Simulation summary

strained cells' stresses (r2SCAN+rVV10) gives Bi2Nb3Te5 [I-43m] (temperature: 600, bands: hse06, carriers: holes, doping: 19) a longitudinal modulus, as AMSET was given it of 184 GPa. r2SCAN gives Cs6Lu8O12(O2)3 [P-1] (gap: HSE06, wavelength: 589, thickness: 500) a calculated Kane energy of the transition across the least direct gap of 0.10 eV.